Computed values

VPbO2 (space group R-3m), spins up-up-down-down by DFT-PBEsol -> near-Fermi-level density of states (DOS, window half-width ≈ 0.4 eV) 0.885 states/eV per atom, largest local spin magnetic moment μ_spin 1.268 μ_B